Computed values

* NiPdIO6 [P42nm]: r2SCAN meta-GGA magnetic moment at the Ni site 1.51 μ_B, magnetic moment at the Pd site -0.18 μ_B
* intermetallic Zr$_3$Co$_2$Ru [Cmmm]: r2SCAN meta-GGA magnetic moment at the Co site 1.52 μ_B, magnetic moment at the Ru site 0.15 μ_B
* RbCrGe2Cl8 [P-3]: r2SCAN+U+rVV10 magnetic moment at the Cr site 2.72 μ_B
* cesium lanthanum cerium telluride Cs$_4$La$_3$CeTe$_8$ [R-3m]: r2SCAN+rVV10 magnetic moment at the Ce site 1.04 μ_B